First-principles data

We ran r²SCAN on r²SCAN+rVV10 geometries on an isolated slab with 6 metal-atom layers built from bulk P21/c HfO2 in the (001) orientation (2×1 cell, bare, doped with 1 Al for Hf and 1 interstitial H per 53 Å² cell, dopants in the outermost cation layer) (remark: not checked against measurements) and found that its E_sol (from α-Al2O3 and H2O, releasing m-HfO2) is -1.394 eV per Al and its change in vacuum-level discontinuity on dopant incorporation (surface near the dopants minus remote surface) is -0.07 eV. We ran r²SCAN+rVV10 on an isolated slab with 6 metal-atom layers built from bulk P21/c ZrO2 in the (-111) orientation (bare, doped with 1 Al for Zr and 1 interstitial H per 44 Å² cell, dopants in the middle layers) (remark: not checked against measurements) and found that its E_sol (from α-Al2O3 and H2O, releasing m-ZrO2) is 1.102 eV per Al and its absolute change on doping in the vacuum-level difference between the two faces is 0.22 eV.